First-principles data

- MgZn₃SeTe₃ [P3m1, No. 156]: DFT-HSE06 formation energy -0.74 eV per atom
- Li₂HSbS₄ [P1, No. 1]: DFT-HSE06 formation energy -0.62 eV per atom
- Zn₂GaAl₃O₈ [Cm, No. 8]: MACE-MPA-0 (machine-learned potential) volume 10.3 Å³ per atom
- KAlSeS [P-1], P-1 order with 43% unlike pairs: DFT-r2SCAN volume 28.5 Å³ per atom
- Nb₂PtCo₃ [R-3m, No. 166], +2% axial strain along [1-100] at fixed cross-section: MS1 density of states within about 0.2 eV of the Fermi level 1.208 states/eV per atom
- SrInCuS₂Se [Cmcm, No. 63]: DFT-r2SCAN (remark: doubtful) hole mass (harmonic mean over directions) 1.182 m_e
- HfVZr3S10 [P3m1]: r2SCAN+D3(BJ) formation energy -1.67 eV per atom
- CuCN₂ [P6₃/mmc, No. 194]: PBEsol+SOC density of states within about 0.2 eV of the Fermi level 0.721 states/eV per atom
- Sr₄Hf₃O₁₀ [I4/mmm, No. 139], under biaxial strain of +0.5% in the (110) plane: DFT-r2SCAN electron effective mass 0.51 electron masses
- As₃NbO₇ [C222₁, No. 20]: DFT-PBEsol formation energy -1.57 eV per atom
- HgZnSSe [P63mc]: DFT-PBEsol volume 23.9 Å³ per atom
- NbRu₃ [I4/mmm, No. 139]: DFT-r2SCAN volume 14.6 Å³ per atom